Computed values

crystal, space group, system, theory, remark, result
amorphous In-Ga-Zn oxide (In:Ga:Zn = 3:1:2), -, "In atom (bonded to 5 O at 2.08 to 2.23 Å) (the higher in coupling of 2 such), defect-free, quenched sample 1", r²SCAN with semicore states, "such values missed their lab check, which had only other elements; a learned potential made the glass", ¹¹⁵In nuclear quadrupole coupling constant (C_Q) 286 MHz
α-quartz silicon(IV) oxide, P3_221, "(C_O–N_O) defect complex, charge state 0, C1 symmetry", HSE06 at r²SCAN's lattice, -, d(C–N) at the defect 1.457 angstrom
"BF3 on F- and NH-terminated β-Si3N4(0001) (6.0 and 6.0 per nm², respectively)", -, "molecular adsorbate, areal density 0.67 nm⁻²", r²SCAN+rVV10, not checked against measurements, binding energy to the surface (negative if bound) -0.39 eV
isolated neutral O–Pt atom pair, -, "lowest-energy state found, with respect to the isolated atoms", scalar-relativistic r²SCAN, not checked against measurements, interatomic potential at 0.2 Å 9730.9 eV; interatomic potential at 0.25 Å 6004.9 eV; interatomic potential at 0.3 Å 3888.3 eV; interatomic potential at 0.35 Å 2597.0 eV; interatomic potential at 0.4 Å 1799.5 eV; interatomic potential at 0.45 Å 1285.9 eV
Si3N4/Al0.25Ga0.75N stack with interfaces on the polar Al0.25Ga0.75N faces, -, N atom (bonded to 1 Si at 1.94 Å and 3 Ga at 1.97 to 2.13 Å; 1.9 Å from the defect's centre; 0.6 Å into the Al0.25Ga0.75N from the interface at the N face (000-1) of Al0.25Ga0.75N) at a Si dangling bond (backed by three N) (charge +1; 0.6 Å into the amorphous Si3N4 from the interface at the N face (000-1) of Al0.25Ga0.75N) in a stack, HSE06 ΔSCF, atoms' shifts narrowly missed their lab check; one small model of the interface, N 1s BE shift vs. the same atom without the defect 1.82 eV
"aqueous conversion of [Cd(H3SiO4)(H2O)5]⁺ (octahedral, singlet, ligand bound by 1 O, protonated at O ×3) to [Cd(H3SiO4)(H2O)6]⁺ (pentagonal bipyramidal, singlet, ligand bound by 1 O, protonated at O ×3)", -, "balanced by liquid water; ligand, in any protonation state: silicate", ωB97M-V/SMD//B3LYP-D4 with 12 explicit outer waters and a learned potential's vibrations, not checked against measurements; unsure by about 10 kJ/mol, standard Gibbs energy change at 25 °C 5.0 kJ/mol
bixbyite diindium trioxide, Ia-3, "Ir_In defect, lowest-energy structure taken separately for each charge", DD-r²SCAN, not checked against measurements, "minimum principal component of the elastic dipole tensor for q = 0 (positive = expansive) -7.7 eV; middle principal value of the elastic dipole tensor Pij at q = 0 (positive = expands the crystal) -5.3 eV; highest principal component of the elastic dipole tensor, P_max (charge state 0, positive for expansion of the host) -5.3 eV"
C, Fd-3m, "Zn on C's site, charge +1, 3 unpaired electrons, no free-carrier scattering, 1e20 defects/cm³", HSE06 (partly with r²SCAN force constants) + T-matrix and Boltzmann transport, "the same calculation in r2SCAN missed its lab check on dopants that give free carriers; leaves out scattering by the defect's spin or reorientation; from a small supercell, whose images affect the defect strongly", mode-averaged phonon scattering rate at 4 THz due solely to defect-induced mass disorder 1.0 ns⁻¹; mode-averaged phonon scattering rate at 6 THz due solely to defect-induced mass disorder 8.4 ns⁻¹; mode-averaged phonon scattering rate at 8 THz due solely to defect-induced mass disorder 62 ns⁻¹; mode-averaged phonon scattering rate at 12 THz due solely to defect-induced mass disorder 320 ns⁻¹; mode-averaged phonon scattering rate at 16 THz due solely to defect-induced mass disorder 83 ns⁻¹; mode-averaged phonon scattering rate at 24 THz due solely to defect-induced mass disorder 74 ns⁻¹